{"compound": "fluorite CoSi2 Σ11 (113)[1-10] STGB containing Mo substituted for Co", "system": "number of solute atoms per unit GB area = 1.07 nm⁻²", "method": "r2SCAN meta-GGA", "remark": "not checked against measurements", "energy of segregation from the same kind of site in bulk CoSi2 to the most stable site (negative if bound) [eV]": -2.19}